{"compound": "NiSnSb", "space_group": "R-3m", "method": "DFT-HSE06", "second-order elastic constant C33 [GPa]": 106.4, "second-order elastic constant C44 [GPa]": 42.21, "Poisson's ratio (Hill)": 0.390}
{"compound": "Al2CuCo", "space_group": "#225", "system": "(110) surface plane, 4.1-Å-thick slab", "method": "r2SCAN+rVV10", "average DOS within approximately ±0.2 eV of the Fermi level [states/eV per atom]": 0.768}
{"compound": "Ta2RuCoNi4", "space_group": "Cmmm", "method": "SevenNet-l3i5 (machine-learned potential)", "S-wave velocity of the polycrystalline material [km/s]": 2.299, "θD^el [K]": 329.1}
{"compound": "Sn2Pt2S7Te", "space_group": "Cm", "system": "neutral Te-on-Sn antisite (next to 5 S and 1 Te), 24-atom cell, from the pure elements", "method": "PET-OMat-S+D3(BJ) (machine-learned potential)", "ΔEf [eV]": 1.65}
{"compound": "Zn3BeS2Se2", "space_group": "#160", "system": "(11-20) surface plane, 7.6-Å-thick slab", "method": "SG4", "valence band maximum below the vacuum level [eV]": 5.85}
{"compound": "CsCl-type LaTl", "space_group": "Pm-3m", "system": "(110) surface, 11.1 Å film", "method": "DFT-HSE06", "average DOS within approximately ±0.2 eV of the Fermi level [states/eV per atom]": 0.624}
{"compound": "MnCl2Br2", "space_group": "#2", "system": "Nb-on-Mn substitution, 1 out of 6", "method": "DFT-HSE06", "calculated largest eigenvalue gap in the neighborhood of the Fermi level [eV]": 1.066, "calculated ε(lowest unoccupied) − ε(highest occupied) [eV]": 1.066, "cell spin magnetic moment [μ_B]": 16, "maximum local spin moment [μ_B]": 4.046}
{"compound": "SnVHf2S8", "space_group": "#10", "system": "neutral Hf vacancy, 36 atoms per supercell", "method": "optPBE-vdW", "cell spin magnetic moment [μ_B]": 1.001, "maximum local spin moment [μ_B]": 0.193}